Computed values

cubic diamond (C), substitutional K (K<sub>C</sub>) | HSE06 hybrid DFT (remark: this charge state isn't settled) | closest potassium–carbon distance, charge state +2 1.97 angstrom | magnitude of the K displacement from its lattice site for defect charge +2 0.15 angstrom
3C-SiC (F-43m), K on Si's site | r2SCAN meta-GGA | closest potassium–carbon distance, charge state -1 2.28 angstrom | magnitude of the K displacement from its lattice site for defect charge -1 0.22 angstrom